First-principles data

* V_O near the orthorhombic HfO2(100)/amorphous SiO2 interface, at a depth of 5.9 Å in amorphous SiO2 from interface 2, 2-fold coordinated by Si: TASK (remark: one site in one model; shallow levels aren't counted) most stable charge state for E_F at the valence band maximum of orthorhombic HfO2 2 e, favoured charge state with the Fermi level at the conduction band edge of orthorhombic HfO2 0.00 e
* V_O near the orthorhombic HfO2(100)/amorphous Al2O3 interface, 2.8 Å deep on the o-HfO2 side of interface 2, site bound to 4 Hf: TASK (remark: one site in one model; shallow levels aren't counted; a nearby site is lower; a lower state of another sort isn't counted) most stable charge state for E_F at the valence band maximum of orthorhombic HfO2 2 e, favoured charge state with the Fermi level at the conduction band edge of orthorhombic HfO2 -2 e